DFT (r2SCAN) run on amorphous InGaZnO4 with a low mass density of 4.75 g cm⁻³, In atom (with a share of the trapped electrons; neighbours O at 2.07, 2.30 and 2.31 Å; nearest metal In at 2.80 Å; 1.41 Å from the defect) at an O vacancy holding one H (charge -1; as H on metal; the missing O was bonded to 2 In and 1 Zn; nearest metals In at 1.4 Å, In at 2.4 Å, Zn at 2.6 Å, Ga at 3.1 Å and In at 3.7 Å) (remark: such values missed their lab check, which had only other elements; a learned potential made the glass; metals trap two of the electrons, and in HSE06 such forms are almost never as stable as charge +1) finished: ¹¹⁵In quadrupole coupling C_Q (eQV_zz/h) = -405 MHz, EFG asymmetry parameter η = 0.17
HSE06 (relaxed in HSE06) run on interstitial O in amorphous In-Ga-O with an In/Ga atomic ratio of 1/1, at a site where it rests at charge 0 as a peroxide ion, with O bonded to Ga at 1.97 Å, In at 2.23 Å, In at 2.53 Å, and O bonded to Ga at 1.85 Å, In at 2.34 Å, Fermi level at the conduction band minimum, against ½O2 (remark: a learned potential made the glass; not checked against measurements, and a related check on crystals missed; one site in one model) finished: formation energy of the defect in the 0 charge state = 1.11 eV, formation energy of the defect in the -1 charge state = 0.55 eV, formation energy of the defect in the -2 charge state = -1.22 eV
DFT (r2SCAN) run on In-Ga-Zn oxide (amorphous, 2:2:1 metal atomic ratio), Zn atom (bonded to 4 O; 2.46 Å from the defect) at interstitial H (charge -1; as a hydroxyl; nearest metals Ga at 2.4 Å, In at 2.4 Å, Zn at 2.5 Å, Zn at 2.7 Å and In at 3.1 Å) (remark: such values missed their lab check; a learned potential made the glass; metals trap two of the electrons, and in HSE06 such forms are almost never as stable as charge +1; includes a lasting rearrangement of the glass) finished: C_Q(⁶⁷Zn) = -14.9 MHz, EFG asymmetry parameter η = 0.85
DFT (PBEsol) run on wurtzite GaN with Sc on 50% of the cation sites, (0001) film at +2% biaxial strain, one quasi-random Ga24Sc24N48 cell, uniform polarization reversal through the layered hexagonal structure (remark: the same calculation in r2SCAN+rVV10 missed its lab check; real films switch at far lower fields) finished: ideal coercive field from the steepest point of the switching energy profile, forward = 9.1 MV/cm, ideal coercive field from the steepest point of the switching energy profile, backward = 8.9 MV/cm
HSE06 on r2SCAN geometries run on In-Ga-Zn oxide (amorphous, 3:1:1 metal atomic ratio), O atom (neighbours Ga at 1.83 Å (which has 4 O), Zn at 2.02 Å (4 O), In at 2.22 Å (5 O), In at 2.41 Å (6 O); 3.08 Å from the defect) at an O vacancy (charge +2; the missing O was bonded to 2 In, 1 Ga and 1 Zn; nearest metals Zn at 2.1 Å, In at 2.5 Å, In at 2.5 Å, Ga at 2.7 Å and In at 3.5 Å) (remark: such values missed their lab check; a learned potential made the glass; includes a lasting rearrangement of the glass) finished: electric quadrupole coupling constant C_Q of the O-17 nucleus = -3.92 MHz, EFG asymmetry parameter η = 0.58
RPBE//rev-vdW-DF2 run on dissociation of adsorbed Ru(cyclo[CCH2CH2CHCHCH2CH2CH]) into Ru* and cyclo[CCH2CH2CHCHCH2CH2CH]* on Ru(0001) (remark: only an estimate, as no saddle converged) finished: Ea from the adsorbed reactant = 1.38 eV
HSE06-D3//r2SCAN+rVV10 run on SiI4 adsorbate on non-crystalline Al2O3 with an areal density of 7.2 OH groups per nm², coverage 0.90 per nm², reacted: split into SiI3 (on O) and I (unbound), 1 I-Si bond opened (remark: not checked against measurements; one small patch, and a learned potential made the glass; the surface is metastable, as it has a lower form; other products may be lower) finished: reactive adsorption energy from the gas (negative if exothermic) = -2.06 eV
DFT (LDA) run on 5-monolayer WS2 film with AbA CaC AbA CaC AbA stacking order, sites lettered from the bottom, anions in capitals (remark: not checked against measurements; the LDA lacks long-range dispersion) finished: layer-layer binding energy per vdW interface = 12.09 meV/Å²
rev-vdW-DF2//r2SCAN+rVV10 run on AlN(10-10) surface without adsorbates, reaction Ge (adatom) + Al (top layer) → Ge (top layer) + Al (adatom) (an adatom's exchange into the top layer), 1.23 nm² cell (remark: not checked against measurements) finished: energy of reaction = 1.16 eV
rev-vdW-DF2 run on Mo(100) slab with a single Ta-for-Mo substitution at 3.0 Å depth (remark: this method missed its lab check on pure metals) finished: substitutional energy of Ta at the Mo site (μ_Ta and μ_Mo from the pure solids) = -0.52 eV, segregation energy relative to the equivalent site 4.6 Å below the surface (negative if this site is favored) = -0.20 eV
r2SCAN+rVV10//rev-vdW-DF2 run on RhB (space group P63/mmc) (remark: not checked against measurements) finished: formation enthalpy = -0.43 eV per atom
PBE0-D3(BJ)//ωB97X-D3(BJ) run on dissociative electron attachment to gas-phase AuCl(PF3) forming PF3⁻ and AuCl (remark: not checked against measurements) finished: thermochemical threshold at 0 K = 2.61 eV